Computed values

We ran CAM-B3LYP on Ga5PSb4 in I-4 (at 3 GPa) and found that its theoretical band gap is 3.61 eV.
When Li2TiI6 in P-31m is calculated with CAM-B3LYP, the theoretical band gap is 4.55 eV.
We ran HSE06 on Nb2Mo5W5 in P2/c (-0.5% biaxial strain in the (001) plane) and found that its theoretical band gap is 0.00 eV.
When Li7Mn5O12 in P2/m (-1% biaxial strain in the (100) plane) is calculated with PBEsol, the theoretical band gap is 0.00 eV.